DFT results

Formula  Symmetry  System  Method  Remark  Result  experiment
CoCu  Pmma  at 20 GPa  EAM (force field)  -  shear modulus (Hill average) 89.76 GPa; Young's modulus (Hill average) 239.7 GPa; Poisson's ratio (Hill average) 0.335; longitudinal speed of sound in a polycrystal 6.074 km/s; transverse speed of sound in a polycrystal 3.025 km/s; elastic Debye temperature 463.4 K  -
ZnCo2Mn  Fm-3m  -  PBEsol  without LO-TO splitting  highest zone-center phonon 277 cm⁻¹  -
W2S3Se  Cm  -1.2% biaxial strain in the (100) plane  GFN1-xTB (tight binding)  doubtful: it relaxed to a cell whose proportions differ from the given one's by over 8%  hole mass (harmonic mean over directions) 0.693 m_e; energy relative to the unstrained cell 3.678 meV/atom; mean in-plane stress, positive in tension -2.893 GPa  -
CdCu2GeTe4  I-4  -  r²SCAN  -  lattice constant a 6.124 Å; lattice constant c 12.27 Å; density 5.939 g/cm³; mean distance to the nearest neighbour 2.608 Å; shortest distance from Te to its first shell of neighbours 2.559 Å; longest distance from Te to its first shell of neighbours 2.809 Å  CdCu2GeTe4 (stannite, I-42m): density = 6.12 g/cm³ (300 K, X-ray)
LiMgP  P4/nmm  -  HSE12  -  theoretical smallest direct gap 1.989 eV; shear modulus (Hill average) 50.40 GPa; Young's modulus (Hill average) 119.4 GPa; elastic constant C11 158.1 GPa; elastic constant C12 7.29 GPa; elastic constant C13 28.87 GPa  -
InLaS2  R-3m  at 0.5 GPa  r²SCAN  -  electron effective mass 1.49 electron masses  -
Bi3Ba6N2  I4/mmm  -  r²SCAN  -  lattice constant a 5.380 Å; lattice constant c 28.69 Å; density 5.915 g/cm³; mean distance to the nearest neighbour 2.911 Å; shortest distance from Bi to its first shell of neighbours 3.644 Å; longest distance from Bi to its first shell of neighbours 4.278 Å  -
TlHg2La  Fm-3m  -  r²SCAN  -  Poisson's ratio (Hill average) 0.407; longitudinal speed of sound in a polycrystal 2.461 km/s; transverse speed of sound in a polycrystal 0.977 km/s; elastic Debye temperature 110.1 K  -